Simulation summary

crystal  symmetry  theory  remark  bulk modulus K [GPa]
GeGaSbSe  P3m1  PET-OMAD-S+D3(BJ) (machine-learned potential)  doubtful: it relaxed to a cell whose proportions differ from the given one's by over 8%  41
TaWGe  P6̄2m  DFT (PBEsol)  -  245
V3Si2  P4/mbm  PET-MAD-S 1.6 (machine-learned potential)  -  177
Ta₃WB₄  Cm  MACE-MPA-0 (machine-learned potential)  -  364